Simulation summary

In3GaS6 (space group I41/amd), (001) surface, slab: large | the study of adsorption in HSE06 (starting from r2SCAN+rVV10's structures) (remark: at this coverage) | H adsorption energy (HSE06) 0.99 eV
FeCrO₃ (space group No. 161) | r2SCAN+U | density ρ 5.22 g/cm^3 | energy above the convex hull of competing phases 8 meV per atom [measured: FeCrO3 (R-3c): density = 5 g/cm³]
LuCo (space group No. 221) | r²SCAN | √⟨v_F²⟩ 5.46 10⁵ m/s | ωp (E ∥ a) 3.66 eV | plasma frequency for light polarized along b 3.66 eV | unscreened plasma frequency along c 3.66 eV
Ru(N₂)₂(CN)₂ (space group No. 42) | the study of doping limits (r2SCAN+rVV10, against HSE06's band edges) | p-type Fermi-level pinning energy above the valence-band maximum 0.79 eV | n-type doping limit (E_CBM − EF) 0.38 eV
GeSi₂O₆ (space group No. 5) | r²SCAN | B0 41 GPa
Ca₂GeSiN₄ (space group No. 82) | PBEsol | net magnetization 0.00 Bohr magnetons per atom
Er3Ru2Ge3 (space group Cmcm) | r²SCAN | B0 116 GPa
Mg₅Tl₂In₁₂Si₅Sb₂As₂P₂₀ (space group No. 5) | r²SCAN | heat of formation -0.39 eV atom⁻¹
CsLiTe (space group P4/nmm), (001) surface | r2SCAN+rVV10 | semilocal IP 2.61 eV | electron affinity χ from a semilocal functional 0.07 eV
In₇Ga₅S₁₈ (space group No. 8) | r2SCAN+rVV10 | heat of formation -0.79 eV atom⁻¹
BeAl2Si2O8 (space group I41/acd) | r²SCAN | clamped-ion permittivity ε∞ computed with the r2SCAN functional 2.99
MnTaO₂N (space group No. 9) | r2SCAN+rVV10 | maximum local magnetic moment 4.00 Bohr magnetons | μ0M 0.00 T | FM stabilisation energy against the most favourable competing order -65 meV per magnetic atom
ScSnSbO₆ (space group No. 102) | r²SCAN | shear modulus G 101 GPa | tensile modulus 259 GPa
BeSnAs₂ (space group No. 33) | r²SCAN | heat of formation -0.24 eV atom⁻¹
CaSc₈SiS₁₀ (space group No. 2) | r²SCAN | B0 74 GPa
ScZr₂Ga (space group No. 123) | r²SCAN | heat of formation -0.32 eV atom⁻¹